r²SCAN predicts that RbSeO2F in P21/m, No. 11 has an electron mass (along a) of 0.46 m_e and an electron mass (along b) of 5.9 m_e.
r²SCAN predicts that BaLaCuRuO6 in P1, No. 1 has an electron mass (at 10° from a) of 0.86 m_e, an electron mass (at 10° from b) of 2.8 m_e and an electron mass (normal to the ab plane) of 41 m_e.
r2SCAN+U+rVV10 predicts that Mn5TiO12 in C2/m, No. 12 has an electron mass (at 9° from a) of 1.2 m_e, an electron mass (along b) of 1.2 m_e and an electron mass (at 9° from the normal to the ab plane) of 3.2 m_e.
r²SCAN predicts that CaBeB2O5 in P21/c has an electron mass (along b) of 0.74 m_e, an electron mass (at 13° from a) of 1.0 m_e and an electron mass (at 13° from the normal to the ab plane) of 1.3 m_e.